Calculated properties

We ran r2SCAN+rVV10 on a free-standing (210) film of 8 cation layers cut from antipolar orthorhombic (Pbca) Hf0.5Zr0.5O2 (indexed on a 10.0 × 5.2 × 5.1 Å cell, Hf and Zr in alternate planes, bare) (remark: the same calculation in HSE06 missed its lab check; the k-mesh can miss a band edge) and found that its IE from the bulk valence band edge (higher-E$_{vac}$ face) is 6.37 eV and its ionization energy from the bulk VBM at the surface with the lower vacuum level is 6.26 eV.
When a free-standing (001) film of 6 cation layers cut from tetragonal (P42/nmc) HfO2 (indexed on a 3.6 × 3.6 × 5.2 Å cell, with 2 × (O replaced by NH) on each face per 25 Å² cell) is calculated with r2SCAN+rVV10 (remark: the same calculation in HSE06 missed its lab check; it may have no barrier to the lower form; sensitive to the arrangement of H; only metastable; the k-mesh can miss a band edge), the ionisation energy from the bulk band edge (mean of both faces) is 6.45 eV.
We ran one-shot HSE06 on r2SCAN+rVV10 orbitals and geometries on an isolated slab with 3 metal-atom layers built from bulk antipolar Pbca ZrO$_2$ in the (100) orientation (indexing cell: 10.1 × 5.3 × 5.1 Å, adsorbates: none) (remark: this method missed its lab check; it may have no barrier to the lower form; only metastable; the k-mesh can miss a band edge) and found that its IE from the bulk valence band edge (higher-E$_{vac}$ face) is 8.68 eV and its ionization energy from the bulk VBM at the surface with the lower vacuum level is 8.34 eV.